r²SCAN+rVV10 run on MgGeSn2N4 in C2, strained +3% in shear between [001] and [010] finished: computed E_g (direct) = 1.342 eV